According to PET-MAD-S 1.6 (machine-learned potential), HfSi2Zr (space group #123) has an elastic constant C44 of 13.45 GPa, a Poisson's ratio (Hill average) of 0.342, a longitudinal speed of sound in a polycrystal of 5.084 km/s, a transverse speed of sound in a polycrystal of 2.494 km/s and an elastic Debye temperature of 311.8 K.
According to LDA, an ultrathin sheet of Se2W has a calculated band gap of 1.7 eV.
At the PBE level, BaO6PbTi2 (space group #25) (-0.8% biaxial strain in the (010) plane) (remark: doubtful: it relaxed to a cell whose proportions differ from the given one's by over 8%) shows a calculated smallest direct gap of 2.548 eV.
At the RPBE level, ClLiO6Pt (space group #149) shows a formation energy of 0.0 eV/atom.
At the rVV10 level, LaNi2Sn2 (space group I4/mmm) shows a density of states within about 0.2 eV of the Fermi level of 0.800 states/eV per atom.
According to PBEsol, Li2NbBiO6 (space group R3) (-2.4% uniaxial strain along [1-100], other dimensions held) has an electron effective mass of 0.61 m_e.
At the LDA level, AsIn (space group #186) (on the lattice of InP) (remark: doubtful: the gap is so narrow that the bands may be inverted) shows a hole mass (harmonic mean over directions) of 0.047 m_e. Measurements on unstrained AsIn (zincblende, F-43m) find a hole mass of 0.41 m_e (300 K).
According to GFN1-xTB (tight binding), Al8As4NP3 (space group #160) has an elastic constant C44 of 26.49 GPa, a Poisson's ratio (Hill average) of 0.309, a Vickers hardness (empirical estimate) of 4.550 GPa, a longitudinal speed of sound in a polycrystal of 5.846 km/s, a transverse speed of sound in a polycrystal of 3.075 km/s and an elastic Debye temperature of 375.4 K.
According to LDA, Co2GeNi2Pb (space group #156) has a formation energy of 0.1 eV/atom.
According to vdW-DF-C09, Sn2GeSiO8 (space group Pmmm) (+1.6% uniaxial strain along [100]) has a hole mass (harmonic mean over directions) of 1.626 m_e.
According to r²SCAN, CoFO4Se (space group #15) has a magnetic moment of 0.0 μB/atom.
According to PBEsol, GeN2SSr6 (space group #123) has a density of 4.233 g/cm³, a mean distance to the nearest neighbour of 2.717 Å, a lattice constant a of 5.039 Å, a lattice constant c of 10.17 Å and a mean distance from the Ge site to its 12 nearest neighbours of 3.504 Å.
According to HSE06@PBE, GeO6SnZn2 (space group #146) (+0.8% biaxial strain in the (10-10) plane) has a calculated band gap of 3.1 eV.
According to r²SCAN, AlGaIn4N6 (space group #8) (-1.2% uniaxial strain along [100]) has a lattice constant a of 5.837 Å, a lattice constant b of 10.30 Å, a lattice constant c of 5.499 Å, a density of 6.429 g/cm³, a mean distance to the nearest neighbour of 1.994 Å and a shortest distance from Ga to its first shell of neighbours of 1.946 Å.
According to PBE, HfO7TiY2 (space group #8) (remark: doubtful: the k-points may have missed a band edge, or a crossing of bands) has an electron effective mass of 4.20 m_e.
At the PBEsol level, CsPbBr2I (space group P4/mmm) (+0.8% uniaxial strain along [110]) (remark: doubtful: the k-mesh, or the interpolation on it, may be too coarse) shows a mean electronic relative permittivity of 4.544 and a long-wavelength refractive index (mean over directions) of 2.132.
According to GLLB-SC, GeN2Sn (space group #46) (-2.25% biaxial strain in the (001) plane) has a calculated band gap of 1.3 eV.
According to r²SCAN, CoF6Ti (space group #225) (remark: not the ground state; doubtful: the cell's symmetry or starting geometry may have kept it from a lower structure) has a density of states within about 0.2 eV of the Fermi level of 0.843 states/eV per atom and a spin polarisation near the Fermi level of -100 %.
According to PBEsol, 3C-SiC (space group F-43m) has an energy relative to the P63mc structure of 0.31 meV/atom.
At the PBEsol level, GeSiV (space group #107) (on the lattice of WGeSi) shows a mean distance to the nearest neighbour of 2.609 Å and a mean distance from the V site to its 10 nearest neighbours of 2.656 Å.
At the PBE level, Ag2CdMg (space group #225) (remark: without LO-TO splitting) shows a highest zone-center phonon of 197 cm-1.
According to LAK, AlC2W3 (space group #194) (+3.38% shear strain between [11-20] and [0001]) has a density of states within about 0.4 eV of the Fermi level of 0.624 states/eV per atom, an energy relative to the unstrained cell of 3.224 meV/atom and a shear stress of 2.289 GPa.
According to PBE, Al5Co4Ni (space group #83) (-1.2% biaxial strain in the (001) plane) has a density of states within about 0.2 eV of the Fermi level of 0.533 states/eV per atom, a spin polarisation near the Fermi level of 33.10 %, a largest spin moment on one atom of 0.289 μB, an energy relative to the unstrained cell of 1.679 meV/atom and a mean in-plane stress, positive in tension of -2.000 GPa.
At the HSEsol level, cubic Ag2O (space group #224) shows a calculated smallest direct gap of 1.155 eV. In the lab, it shows a band gap of 1.4 eV.